Simulation summary

compound, symmetry, system, functional, volume [Å³/atom]
Cu2ZnSnSe2S2, P-421m, 2 + 2 superlattice, PET-OMAD-S (machine-learned potential), 21.0
ordered SiSe1.5S0.5, "P2_1, No. 4", -, HSE06+D3, 26.7
CdHg3SeTe3, Amm2, -, HSE03, 34.0
YAlCO, "R-3m, No. 166", -, SOGGA11, 13.4
CoAl, "R-3m, No. 166", -, PET-OMAD-S (machine-learned potential), 11.2
AgLi2LaP2, "P-3m1, No. 164", uniaxially strained by -1.5% along [0001], HSE, 17.9
BaCo2B2, "I4/mmm, No. 139", -, GGA-PBEsol, 14.5
ZrTaNb, "I4mm, No. 107", -, HSE, 19.8
WFe2Ni, "I4/mmm, No. 139", -, PET-OMat-S (machine-learned potential), 12.2
ScNiC2, Amm2, -, HSE, 10.5
SrK2SiS3Se, "P1, No. 1", -, r2SCAN0+SOC, 26.6
Ba2ScO3, "Immm, No. 71", uniaxially strained by +1.5% along [001], HSE, 18.5